LaNbO3(TeO3) (P-1) | HSE06 | calculated direct band gap: 4.88 eV | calculated energy gap including spin-orbit interaction: 4.81 eV
Cu2GeTeS2 (Imm2) | HSE06 | calculated direct band gap: 1.27 eV | calculated energy gap including spin-orbit interaction: 1.00 eV